With r2SCAN, we obtain for a Ga atom (bonded to 5 O; 3.35 Å from the defect) at interstitial H (charge +1; as a hydroxyl; nearest metals In at 2.5 Å, In at 2.7 Å, Ga at 2.7 Å, Ga at 2.9 Å and In at 3.1 Å) in amorphous-phase InGaZnO4 (remark: not checked against measurements; a learned potential made the glass; without the cell's charged background, about 0.2 eV higher per unit of positive charge; with the core hole its sign may differ) a Ga 1s binding energy shift in the initial-state approximation, relative to the Ga mean in the pristine film of 0.30 eV and an initial-state Ga 1s core-level binding energy shift relative to the same atom in the defect-free structure of -0.01 eV.